With DFT (r2SCAN), we obtain for an O atom (bonded to 2 Ga and 1 Zn; 3.72 Å from the defect) at an O vacancy holding one H (charge +1; as H on metal; the missing O was bonded to 2 Ga and 1 Zn; nearest metals Ga at 1.8 Å, Zn at 1.8 Å, Ga at 2.9 Å, Zn at 3.8 Å and Ga at 3.9 Å) in a-InGaZnO₄ (remark: such values missed their lab check; a learned potential made the glass) a quadrupole coupling C_Q of ¹⁷O of 4.78 MHz and a field-gradient asymmetry η of 0.41.